crystal  case  method  remark  isotropic ⁶⁹Ga hyperfine coupling a [MHz]  axial ⁶⁹Ga hyperfine coupling b (A∥ = a + 2b) [MHz]
α-GaN  complex of a Li atom occupying a Ga lattice site and a N monovacancy, charge 0, spin 1/2, about Cs symmetry, nucleus: Ga with 3 N at 1.90 to 1.91 Å, with the most spin, mean of 2 alike  hybrid DFT (HSE06)  this charge is never the stable one; the isotropic part lacks core polarization  197  37.4